Simulation summary

Crystal & Symmetry & System & Functional & Result \\
\hline
Bi2CuKS4 & Cmc21 & antisite K on the Cu sublattice, defect formation energy minimized over growth conditions & r2SCAN with HSE06 band edges & E_f(q = +2, E_F = E_VBM) 2.16 eV; E_f(q = +1, E_F = E_VBM) 1.96 eV; E_f(q = 0, E_F = E_VBM) 2.22 eV; E_f(q = -1, E_F = E_VBM) 3.95 eV; E_f(q = -2, E_F = E_VBM) 5.26 eV \\
Sr2B5O9(OH)·H2O & P1 & native H interstitial, defect formation energy minimized over growth conditions & r2SCAN with HSE06 band edges & E_f(q = +1, E_F = E_VBM) -2.20 eV; E_f(q = -1, E_F = E_VBM) 5.82 eV \\